rhombohedral Ca2Rh3Ge in R-3m, no. 166, (10-11) facet | r2SCAN meta-GGA | specific surface energy 1.33 J/m²
orthorhombic MnScGaS4 in Pnma, no. 62 | r2SCAN meta-GGA | phonon MFP at 50% of cumulative κ_L at 300 K from the Boltzmann transport equation with r2SCAN 51.1 nm | four-phonon scattering fraction for heat-carrying modes at 300 K from the Boltzmann transport equation with r2SCAN 7.0 %
orthorhombic NaInSn2 in P2_12_12_1, no. 19, temperature: 300, bands: hse06, carriers: electrons, doping: 19 | AMSET without the carriers' screening of phonons (r2SCAN's bands fitted to HSE06's, with spin-orbit coupling) | electron mobility at 300 K (AMSET) 2039 cm²/(V s) | AMSET electron mobility along the second-best axis at 300 K 2158 cm²/(V s) | POP share of the total electron scattering rate at 300 K (pure crystal) 94 % | intrinsic electron–polar-phonon scattering rate at 300 K 8.2 per ps | μ_e (n = 10¹⁹ cm⁻³, 300 K, AMSET) 1179 cm²/(V s) | electrical conductivity at an electron concentration of 10¹⁹ cm⁻³ and 300 K (AMSET) 1889 S/cm
rhombohedral ZnAlPSe in R3m, no. 160 | r2SCAN+rVV10 | heat of formation -0.77 eV atom⁻¹
rhombohedral Ac2Ga2Te in R-3m, no. 166, (01-18) facet | r2SCAN+D4 | specific surface energy 1.04 J/m²
CaNiSi2O6 clinopyroxene | Boltzmann equation in r2SCAN+U (remark: without scattering by spins) | κ_L,max/κ_L,min at 300 K from the r²SCAN+U phonon BTE 1.76 | lowest directional κ_L at 300 K (r2SCAN+U, phonon BTE) 5.97 W/mK | r2SCAN+U direction-averaged lattice thermal conductivity κ_L at 300 K 7.80 W/mK
δ-Ni2Al3 in P-3m1 | r2SCAN meta-GGA | root-mean-square Fermi speed ⟨v_F²⟩^(1/2) 7.95 10⁵ m/s | ω_p,a 5.75 eV | Drude plasma frequency for E ∥ b 5.75 eV | intraband plasma frequency for c-axis polarisation 4.46 eV
monoclinic Mg3Ag6In in P2_1/m, no. 11 | r2SCAN meta-GGA | heat of formation -0.14 eV atom⁻¹